Computed values

Rh2NbSn [I4/mmm]
functional: DFT-r2SCAN
absorption of a small sphere in water (400 to 700 nm): 8.4 μm²/μm³
absorption of a small sphere in water (700 to 1350 nm): 4.8 μm²/μm³

BaPdSn [P2$_1$/c]
functional: DFT-r2SCAN
absorption of a small sphere in water (400 to 700 nm): 23 μm²/μm³
absorption of a small sphere in water (700 to 1350 nm): 5.9 μm²/μm³

LaY$_2$Ru$_2$ [P4/mbm]
functional: DFT-r2SCAN
absorption of a small sphere in water (400 to 700 nm): 12 μm²/μm³
absorption of a small sphere in water (700 to 1350 nm): 3.6 μm²/μm³

Zr$_5$GaSb$_2$ [I4/mcm]
functional: DFT-r2SCAN
absorption of a small sphere in water (400 to 700 nm): 17 μm²/μm³
absorption of a small sphere in water (700 to 1350 nm): 6.3 μm²/μm³

EuRuB [P4/nmm]
functional: r²SCAN+rVV10
absorption of a small sphere in water (400 to 700 nm): 16 μm²/μm³
absorption of a small sphere in water (700 to 1350 nm): 12 μm²/μm³

LaSiF [Cmcm]
functional: DFT-r2SCAN
absorption of a small sphere in water (400 to 700 nm): 15 μm²/μm³
absorption of a small sphere in water (700 to 1350 nm): 2.9 μm²/μm³

Mg$_2$NiSi$_2$ [C2/m]
functional: DFT-r2SCAN
absorption of a small sphere in water (400 to 700 nm): 12 μm²/μm³
absorption of a small sphere in water (700 to 1350 nm): 7.2 μm²/μm³

ScCuZn2 [F-43m]
functional: DFT-r2SCAN
absorption of a small sphere in water (400 to 700 nm): 20 μm²/μm³
absorption of a small sphere in water (700 to 1350 nm): 5.6 μm²/μm³

BaPdIn$_2$Si [I4mm]
functional: DFT-r2SCAN
absorption of a small sphere in water (400 to 700 nm): 16 μm²/μm³
absorption of a small sphere in water (700 to 1350 nm): 7.5 μm²/μm³

RhPt2B [Pmmn]
functional: DFT-r2SCAN
absorption of a small sphere in water (400 to 700 nm): 19 μm²/μm³
absorption of a small sphere in water (700 to 1350 nm): 3.3 μm²/μm³

RbPtP [P-6m2]
functional: r²SCAN+rVV10
absorption of a small sphere in water (400 to 700 nm): 35 μm²/μm³
absorption of a small sphere in water (700 to 1350 nm): 4.3 μm²/μm³

Ca$_2$Pd$_4$GaSb$_3$ [P-4m2]
functional: DFT-r2SCAN
absorption of a small sphere in water (400 to 700 nm): 32 μm²/μm³
absorption of a small sphere in water (700 to 1350 nm): 5.9 μm²/μm³